First-principles data

PBEsol ΔSCF on r²SCAN+rVV10 geometries gives a surface Hf atom (bonded to 6 O, and to Cl of the adsorbate; 1.6 Å below the adsorbate-free surface's top heavy atom) beside intact adsorbed SiMe3Cl on monoclinic HfO₂(1̄11) hydroxylated to 2.3 bridged and 2.3 terminal OH groups/nm² (at a coverage of 0.76/nm²) (remark: its lab check passed, but had no case like this; its calibration, in a metal, may not carry over; at best metastable, as a reacted form is lower; less sure for a transition metal in a compound) a Hf 4f7/2 core-level binding energy (CLBE, from the surface's pre-adsorption vacuum level, aligned to one measured peak) of 21.24 eV.
DFT (r2SCAN) predicts that wurtzite Al₀.₆₇Sc₀.₃₃N co-doped with Ca (8.33% of cation sites) and Hf (8.33% of cation sites) (zero external stress, random alloy modelled by one Al₂₄Sc₁₆Hf₄Ca₄N₄₈ SQS) has a c-axis longitudinal speed of sound under open-circuit conditions of 7.38 km/s.
transition-state theory on r²SCAN+rVV10 gives the reaction Hf(NEtMe)4 → C12H31HfN4* + H* (by C-H scission; Hf(NEtMe)4 = tetrakis(ethylmethylamido)hafnium) at a full inhibitor layer of butanethiol (bound by BuSH → C4H9S* + ½ H2; 5.7 per nm²) on bare Ru(0001) slab (1.57 nm² surface unit cell, gas-phase pressure of 10 Pa) (remark: not checked against measurements; from a constrained structure, not a true saddle; with estimated vibrations) an Arrhenius activation energy of the reaction from the adsorbed state at 250 °C of 5.62 eV, a log10 of the prefactor of the reaction from the adsorbed state in s⁻¹ at 250 °C of 9.7, a log10 k_fwd (k_fwd in s⁻¹, adsorbed reactant) at 250 °C of -44.4 and a log10 of the reaction probability per impingement at T = 250 °C of -59.4.
rev-vdW-DF2 gives AlF3 adsorbed on Rh(211) (remark: this method missed its lab check) a ΔE_ads (negative for stable adsorption) of -1.71 eV and a formation energy relative to Al(s), HF(g) and H₂(g) of -5.43 eV.
PBE0-D3(BJ) gives gaseous TaF4(NEt2) a d_min(Ta-F), central atom to ligand of 1.870 Å, a largest Ta-F separation between central Ta and a ligand F of 1.889 Å, a Ta-L bond length (L bound through N) of 1.915 Å, an IAO atomic charge at the Ta center of 2.08 e and a Q_Bader of the central Ta of 3.10 e.
optB88-vdW//rev-vdW-DF2 gives the reaction O2* → 2 O* on Ir(111) precovered with 2.9 CH2CHCH2 per nm² (1.03 nm² cell) (remark: the same calculation in rev-vdW-DF2 missed its lab check on clean surfaces' barriers; any barrier to entering the layer is left out) an Ea,app (from the gas-phase reactant) of -1.80 eV.
PBE0-D3(BJ)//ωB97X-D3(BJ) gives the gas-phase dissociative ionization e⁻ + Ru(chd)(CO)2 → Ru(CO)2 + chd⁺ + 2 e⁻ (chd: 1,3-cyclohexadiene) (remark: not checked against measurements) a reaction threshold energy from thermochemistry at 0 K of 10.54 eV.
ωB97M-V/SMD//B3LYP-D4 with no outer waters predicts that the stepwise complex formation reaction [YF(H₂O)₇]²⁺ + F⁻ ⇌ [YF₂(H₂O)₆]⁺ + H₂O in aqueous medium (remark: this method missed its lab check; the method's mean absolute error on like measurements is 8.1 log units) has a log10 of the complex formation constant at 25 °C of 15.5 and a ΔrG° at 25 °C of -88.3 kJ/mol.
HSE06 ΔSCF on r²SCAN geometries gives a Zn atom (neighbours O at 1.84, 1.89 and 1.96 Å; nearest metal Ga at 3.03 Å) in amorphous indium gallium zinc oxide with an atomic ratio of In:Ga:Zn = 2:1:1 (defect-free, melt-quenched sample 6) (remark: not checked against measurements; a learned potential made the glass) a Zn 2p XPS binding energy shift vs. the mean over Zn atoms in the defect-free film of 0.47 eV.
LAK on r²SCAN geometries predicts that a Ga atom (bonded to 4 O; 3.33 Å from the defect) at an O vacancy (charge 0; the missing O was bonded to 3 In and 1 Zn; nearest metals Zn at 1.7 Å, In at 1.8 Å, In at 2.6 Å, In at 3.1 Å and In at 3.3 Å) in a-InGaZnO₄ obtained at a quenching rate of 3 K ps⁻¹ (remark: such values missed their lab check; a learned potential made the glass) has a C_Q (e²qQ/h) of ⁷¹Ga of 8.7 MHz.
PBE0-D3(BJ)//ωB97X-D3(BJ) gives the gas-phase ion-pair formation e⁻ + NiH(acac) → Ni(acac)⁺ + H⁻ + e⁻ (acac: acetylacetonato) (remark: not checked against measurements) a reaction threshold energy from thermochemistry at 0 K of 8.88 eV.
ωB97X-D3(BJ) predicts that the gas-phase ligand exchange RhCp(CO)2 + AlH3 → RhH(CO)2 + AlH2Cp has a r(Rh–C) of the reacting bond in the first reactant of 2.23 Å, a Mayer's bond order for the reacting rhodium-carbon bond in the first-listed reactant of 1.68, a Rh Hirshfeld charge (first reactant) of 0.21 e, a separation between the Al and H atoms of the second reactant's reacting bond of 1.59 Å, a MBO(Al–H) for the reacting bond in the second reactant of 0.95 and a Hirshfeld partial charge on the Al atom of the second reactant of 0.49 e.
RPBE//PBE0-D3(BJ) gives the gas-phase reaction AlH(N(CH3)2)2 → AlH(N(CH3)2) + N(CH3)2 (remark: not checked against measurements) a reaction enthalpy at 298 K of 317.5 kJ/mol.
DFT (r2SCAN) gives hexagonal wurtzite Al₀.₇₅Sc₀.₂₅N having Ca on 6.25% of its cation sites and compensating vacancies on 2.08% of its N sites (zero external stress, random alloy modelled by one Al₃₃Sc₁₂Ca₃N₄₇ SQS) (remark: the same calculation in HSE06 missed its lab check) a computed E_gap (counting any defect levels) of 2.52 eV.
rev-vdW-DF2 predicts that MoO(OH)Cl₂ on Mo(111) (remark: some starts fell apart, so it may be short-lived) has a shortest adsorbate-surface Mo-Mo bond length of 2.54 Å, a nearest surface Mo distance from adsorbate Cl of 2.52 Å, a nearest surface Mo distance from adsorbate O of 2.01 Å, a longest Mo-Cl bond length in the adsorbate of 2.65 Å, a longest Mo-O bond length in the adsorbate of 2.15 Å and a r(O–H) within the adsorbate of 0.98 Å.
HSE06 on r²SCAN geometries gives the recoil ejection of Si from the surface of bare α-quartz SiO2(0001), closed by siloxane bridges (Si sitting 0.63 Å below the top atom, 4-fold coordinated to substrate O, kicked straight out along the normal, lateral cell area 1.44 nm², 0 K) (remark: not checked against measurements) an E_removal (neutral Si to infinite separation, unrelaxed) of 20.78 eV.
transition-state theory on rev-vdW-DF2//r²SCAN+rVV10 gives the reaction BuCCH → C6H9* + H* (by C-H scission; BuCCH = 1-hexyne) on amorphous Al₂O₃ with 7.2 OH/nm² (1.11 nm² surface unit cell, gas-phase pressure of 10 Pa) (remark: this method missed its lab check on sticking probabilities; a lower path may exist; includes a surface proton's move; one patch of a glass that a learned potential made; the product can fall back, so it assumes a further step that takes 1 s; the slab has a lower form; with estimated vibrations) a log10(r_net / s⁻¹) per site at 150 °C, competing reactions neglected of -14.8, a log10(r_net / s⁻¹) per site at 250 °C, competing reactions neglected of -14.9, a log10(r_net / s⁻¹) per site at 350 °C, competing reactions neglected of -14.9 and a log10(r_net / s⁻¹) per site at 450 °C, competing reactions neglected of -15.0.
a collision-limit estimate on r²SCAN-D4//PBE0-D3(BJ) predicts that the gas-phase reaction Nb(vinyl)F4 → NbF4 + vinyl (remark: not checked against measurements) has a log10 of the upper-bound first-order rate constant (s⁻¹) in the high-pressure limit at 200 °C of -9.9, a log10 of the upper-bound first-order rate constant (s⁻¹) in the high-pressure limit at 300 °C of -4.9 and a log10 of the upper-bound first-order rate constant (s⁻¹) in the high-pressure limit at 400 °C of -1.3.
r²SCAN on r²SCAN+rVV10 geometries gives reacted HfI4 (split into ClHfI3 (with Cl from the slab, with no bond to the surface) and I (on Si)) on silicon (100) surface in the 2×1 reconstruction with one chlorine atom bonded to each dimer atom (at a coverage of 0.85/nm²) (remark: other products may be lower) a vacuum level with the adsorbate relative to that of the adsorbate-free surface of -0.06 eV.
r²SCAN with HSE06 band edges gives interstitial Ru in CaF2 [Fm-3m] (remark: a lower state may be missing; less sure for a partly filled d or f shell; the host's gap may be too narrow) an ε(+/0) − Ev of 7.34 eV, an Ec − ε(+/0) of 2.11 eV, an ε(0/2-) − Ev of 8.03 eV and an Ec − ε(0/2-) of 1.42 eV.
LAK on r²SCAN geometries predicts that an O atom (bonded to 1 Ga and 4 Zn; 3.41 Å from the defect) at an O vacancy holding two H (charge 0; as two H on metals; the missing O was bonded to 1 Ga and 3 Zn; nearest metals Ga at 1.9 Å, Zn at 2.0 Å, Zn at 2.0 Å, Zn at 2.3 Å and Ga at 3.4 Å) in amorphous In-Ga-Zn oxide (In:Ga:Zn = 1:3:6) (remark: such values missed their lab check; a learned potential made the glass) has a ¹⁷O QCC (C_Q) of -1.81 MHz.
DFT (r2SCAN) gives a Zn atom (bonded to 5 O; to 4 O without the defect; 2.82 Å from the defect) at interstitial H (charge +1; as a hydroxyl; nearest metals Zn at 2.6 Å, In at 2.8 Å, Zn at 2.8 Å, In at 2.9 Å and Ga at 3.0 Å) in amorphous indium gallium zinc oxide with an atomic ratio of In:Ga:Zn = 5:1:3 (remark: not checked against measurements; a learned potential made the glass; includes a lasting rearrangement of the glass; without the cell's charged background, about 0.2 eV higher per unit of positive charge; with the core hole its sign may differ) an initial-state ΔBE(Zn 1s) vs. the Zn mean in the defect-free film of 0.23 eV and an initial-state contribution to the Zn 1s binding energy shift, referenced to the same atom with no defect present of 0.12 eV.
r²SCAN+rVV10 predicts that hexafluoroacetylacetone (enol) adsorbed on hydroxylated anatase TiO2(001), with 4.7 terminal OH per nm² (0.78 intact molecules per nm²) (remark: the real surface's reconstruction is left out) has a deformation energy of the substrate of 0.06 eV, an adsorbate contribution to the deformation energy of 0.05 eV, an adsorbate-surface interaction energy relative to the deformed fragments of -1.01 eV and an adsorption energy contribution from nonlocal vdW correlation of -0.47 eV.
B2GP-PLYP-D3(BJ)//ωB97X-D3(BJ) predicts that the electron-induced dipolar dissociation of gaseous AlH₂(SH) into AlH₂⁺ and SH⁻ (remark: not checked against measurements) has a reaction threshold energy from thermochemistry at 0 K of 8.95 eV.